First-principles data

We ran r2SCAN+rVV10 on the band of the wag of H bonded to Mo and Si (2 modes per cell) at the reacting site after the step SiH2Cl2 → SiH2Cl* + Cl* on bare Mo(110) (1.1 nm² cell) (remark: not checked against measurements; the product may have lower forms) and found that its surface-normal component of the infrared intensity per cell is 0.5 km/mol. When the reaction Si-H + NH3 → Si-NH2 + H2 of one molecule with one Si-H bond in Si₅₂N₅₆H₁₆ model of Si-rich a-SiN:H with 13% hydrogen content (at one 1.48 Å bond picked as typical, with the attacked Si bonded to H at 1.48, N at 1.75, N at 1.77 and Si at 2.41 Å, and the leaving H to 1 Si) is calculated with r2SCAN on r2SCAN+rVV10 geometries (remark: barely checked against measurements; the glass is a bond-switching model; other bonds change too; probably about 0.2 eV too low, to judge by coupled cluster on molecules; includes the molecule's move from another atom, where it may react more easily), the barrier height from the molecule's lowest-energy configuration adjacent to the bond is 2.06 eV. We ran G0W0@ωB97X-D3(BJ)//ωB97X-D3(BJ) on gaseous Sb(CF3) (name: (trifluoromethyl)antimony) (remark: not checked against measurements) and found that its binding energy of the occupied level numbered 7 from the HOMO, degenerate sets counted once is 16.6 eV, its binding energy of the occupied level numbered 8 from the HOMO, degenerate sets counted once is 17.0 eV, its binding energy of the occupied level numbered 9 from the HOMO, degenerate sets counted once is 19.6 eV, its binding energy of the occupied level numbered 10 from the HOMO, degenerate sets counted once is 19.8 eV, its binding energy of the occupied level numbered 11 from the HOMO, degenerate sets counted once is 19.9 eV and its binding energy of the occupied level numbered 12 from the HOMO, degenerate sets counted once is 23.2 eV. We ran PBEsol on r2SCAN+rVV10 geometries on a shorted capacitor of polar (Pca21) Hf0.5Zr0.5O2 (111) between Ru(0001) electrodes (6 cation planes thick, ordered alloy, hcp Ru strained to fit the film, abrupt single-domain model, polarization counted from cubic fluorite, with W in place of the metal of the electrode's first plane at its top interface, at the bottom electrode) (remark: the same calculation in r2SCAN+rVV10 missed its lab check; includes any change in the interface's bonding) and found that its ΔφBn on switching P from pointing toward the electrode to pointing away from it is -0.26 eV. When a B atom (bonded to 3 Cl, and to N of the surface) of intact adsorbed BCl3 on bare (10-10) face of beta-Si₃N₄ (surface coverage 0.76 nm⁻²) is calculated with r2SCAN ΔSCF on r2SCAN+rVV10 geometries (remark: its lab check passed, but had no case like this; at best metastable, as a reacted form is lower; a bond of the surface opens; less sure, as electrons probably drifted into a level that the hole pulls down), the EB(B 1s) (adsorbate-free surface E_vac = 0, calibrated to one experimental line) is 200.20 eV. We ran TASK on a C vacancy with added H near the interface of nitrided SiO2 on the polar faces of 4H-SiC (4H-SiC (0001) Si-face/SiO₂ after nitridation, interface 1, 3.8 Å into the 4H-SiC) (remark: one site in one model; the passivant doesn't stay bonded at the defect; the defect moves or rebonds away from this site; the same calculation in HSE06 missed its lab check) and found that its 0/-1 CTL referenced to the 4H-SiC VBM is 2.11 eV. We ran DFT-HSE06 on a vacancy of S next to interstitial H in 2H-MoS2 [P63/mmc] (2H polytype, at the measured lattice, charge +1, C3v symmetry) and found that its mean separation of the defect's hydrogen atom from 3 neighbouring molybdenum atoms is 2.051 Å. We ran rev-vdW-DF2//r2SCAN+rVV10 on the reaction Ga* + 3 F* + 2 THF(g) → Ga vacancy + GaF3(THF)2(g) at a top Ga atom (originally bonded to 5 F) on GaF₃(01-12) at its fivefold site (simulation cell with a 2.01 nm² cross-section parallel to the surface) (remark: not checked against measurements) and found that its energy of the overall reaction per atom removed is 1.74 eV. When the reaction O-H* + O-SbCl2* → (O)2SbCl* + HCl (later ligand exchange; following O-H* + SbCl3 → O-SbCl2* + HCl; the grafted Sb is bonded to one O of the surface) on amorphous SiO₂ with a surface OH concentration of 4.1 per nm² (cell cross-section 1.45 nm² parallel to the surface) is calculated with r2SCAN+rVV10 (remark: not checked against measurements; one patch of a glass that a learned potential made), the ΔE_rxn (separated products) is 0.81 eV, the pre-desorption reaction energy (to adsorbed products) is 0.37 eV and the desorption energy of the gas-phase product is 0.44 eV. We ran transition-state theory on HSE06-D3(BJ)//r2SCAN+rVV10 on the etch step (*Ge)(*GeH)2GeCl + H2O(g) → (*Ge)(*GeH)GeCl(OH) + *GeH2 (H2O breaking the Ge-Ge chain bond) on Ge(110) with a single hydrogen atom chemisorbed on each first-layer germanium atom (computational cell spanning 1.36 nm² in the surface plane) (remark: r2SCAN+rVV10 missed its lab check on barriers) and found that its log10(r/s⁻¹) for barrier crossing per vacant site from the gas at 1 Torr and 25 °C is -36.7, its log10(r/s⁻¹) for barrier crossing per vacant site from the gas at 1 Torr and 250 °C is -19.9, its log10(r/s⁻¹) for barrier crossing per vacant site from the gas at 1 Torr and 600 °C is -10.8, its common logarithm of the rate coefficient in s⁻¹ for crossing the barrier from the adsorbed state at 25 °C is -31.2 and its common logarithm of the rate coefficient in s⁻¹ for crossing the barrier from the adsorbed state at 250 °C is -13.4. When the reaction Si-O + H2 → Si-H + H-O of one molecule with one Si-O bond in amorphous phase of Al₂SiO₅ (at one 1.61 Å bond picked for a low product, with the attacked Si bonded to 4 O, and the leaving O to 1 Si and 1 Al at an angle of 113° to the bond, at the transition state) is calculated with r2SCAN+rVV10 (remark: a learned potential made the glass; other bonds change too; the highest of 2 saddles), the Bader effective charge of the Si being attacked is 3.18 e, the Bader charge on the leaving O atom is -1.52 e, the Bader charge q of the attacking H from the incoming molecule is -0.54 e and the Bader effective charge of the H atom that undergoes transfer is 0.49 e. When MoOCl₄* + Si* → MoOCl₃* + SiCl* on Si-terminated Mo₃Si(110) with a Si precoverage of 8.9 per nm² (1.35 nm² of surface per periodic cell) is calculated with optB88-vdW//rev-vdW-DF2 (remark: the same calculation in rev-vdW-DF2 missed its lab check on clean surfaces' barriers; an adsorbed state may be short-lived; it may split as it lands; only an estimate, as no saddle converged), the activation energy relative to the separately adsorbed reactants is 0.12 eV.